Computed values

GaAl$_{2}$In$_{3}$Sb$_{6}$ (P31m), +1.5% biaxial strain parallel to (0001), zero out-of-plane strain / SevenNet-0 (machine-learned potential) / ΔE vs. the undeformed cell: 4.069 meV/atom / average in-plane stress (σ$_{xx}$ + σ$_{yy}$)/2 (tensile > 0): 1.275 GPa
CuK$_{4}$CsO$_{2}$Se (P4/mmm), ε = +1.5% along [001], all other strain components zero / MACE-MPA-0 (machine-learned potential) / ΔE vs. the undeformed cell: 1.070 meV/atom / uniaxial stress σ (positive in tension): 0.737 GPa
Cd$_{2}$ZnC$_{3}$N$_{6}$ (C2/m), +2% biaxial strain parallel to (010), zero out-of-plane strain / r2SCAN+D3(BJ)-ATM / ΔE vs. the undeformed cell: 9.040 meV/atom / average in-plane stress (σ$_{xx}$ + σ$_{yy}$)/2 (tensile > 0): 5.661 GPa
Pb2SnSTe2 (P3m1), -0.8% biaxial strain in the (0001) plane / PET-OMat-S (machine-learned potential) / ΔE vs. the undeformed cell: 0.697 meV/atom / average in-plane stress (σ$_{xx}$ + σ$_{yy}$)/2 (tensile > 0): -0.431 GPa
NiIrMnV (Pmmm), -2% uniaxial strain parallel to [100] / MACE-MPA-0 (machine-learned potential) / ΔE vs. the undeformed cell: 3.004 meV/atom / uniaxial stress σ (positive in tension): -3.488 GPa
Cu$_{2}$MgBaP$_{2}$ (P$\bar{3}$m1), ε$_{biax}$ = +1% in the (11$\bar{2}$0) plane / HSE06 / ΔE vs. the undeformed cell: 1.740 meV/atom / average in-plane stress (σ$_{xx}$ + σ$_{yy}$)/2 (tensile > 0): 1.449 GPa
SnGe$_{5}$S$_{2}$Te$_{4}$ (Cm), -1% uniaxial strain parallel to [100] / PBEsol / ΔE vs. the undeformed cell: 0.525 meV/atom / uniaxial stress σ (positive in tension): -0.741 GPa
Cd$_{5}$MgS$_{6}$ (Cm), ε$_{biax}$ = -3.6% in the (010) plane / BEEF-vdW / ΔE vs. the undeformed cell: 17.67 meV/atom / average in-plane stress (σ$_{xx}$ + σ$_{yy}$)/2 (tensile > 0): -2.809 GPa
BeTe (F$\bar{4}$3m), ε = +1.5% along [001], all other strain components zero / r²SCAN / ΔE vs. the undeformed cell: 1.574 meV/atom / uniaxial stress σ (positive in tension): 1.498 GPa
w-BN, +1% biaxial strain parallel to (11$\bar{2}$0), zero out-of-plane strain / PBEsol / ΔE vs. the undeformed cell: 3.602 meV/atom / average in-plane stress (σ$_{xx}$ + σ$_{yy}$)/2 (tensile > 0): 10.17 GPa
GeSi$_{4}$C$_{4}$Sn (I$\bar{4}$), -0.75% uniaxial strain parallel to [001] / PBEsol / ΔE vs. the undeformed cell: 0.503 meV/atom / uniaxial stress σ (positive in tension): -1.633 GPa
NbAlO$_{4}$ (Cmmm), +1.5% uniaxial strain parallel to [100] / LDA / ΔE vs. the undeformed cell: 3.946 meV/atom / uniaxial stress σ (positive in tension): 8.740 GPa
tetragonal HfO$_{2}$, +2.4% biaxial strain parallel to (100), zero out-of-plane strain / revTPSS / ΔE vs. the undeformed cell: 14.88 meV/atom / average in-plane stress (σ$_{xx}$ + σ$_{yy}$)/2 (tensile > 0): 8.824 GPa
Cd5Se3Te2 (Imm2), -0.8% biaxial strain in the (010) plane / PBEsol / ΔE vs. the undeformed cell: 0.875 meV/atom / average in-plane stress (σ$_{xx}$ + σ$_{yy}$)/2 (tensile > 0): -0.575 GPa
A15 AuTa$_{3}$ (Pm$\bar{3}$n), +1% uniaxial strain parallel to [001] / MACE-MPA-0 (machine-learned potential) / ΔE vs. the undeformed cell: 1.242 meV/atom / uniaxial stress σ (positive in tension): 2.259 GPa
Al$_{3}$B$_{3}$As$_{4}$Sb$_{2}$ (P3m1), ε$_{biax}$ = +1.5% in the (0001) plane / r²SCAN / ΔE vs. the undeformed cell: 4.915 meV/atom / average in-plane stress (σ$_{xx}$ + σ$_{yy}$)/2 (tensile > 0): 2.553 GPa